albite (NaAlSi3O8): theory against experiment

Longitudinal speed of sound: calculated: r2SCAN meta-GGA 6.49 km/s | experiment: 5.9 km/s (Na-feldspar); 6.06 km/s (albite)
Density: calculated: r2SCAN meta-GGA 2.63 g/cm³; HSE06 hybrid DFT 2.58 g/cm³ | experiment: 2.62 g/cm³ (albite, 298 K); 2.63 g/cm³ (albite, specific gravity)
Bulk modulus: calculated: r2SCAN meta-GGA 61.6 GPa | experiment: 56.9 GPa (albite, single crystal, 298 K, adiabatic); 54 GPa (low albite, single crystal, 298 K, pressure derivative 6, single-crystal X-ray diffraction)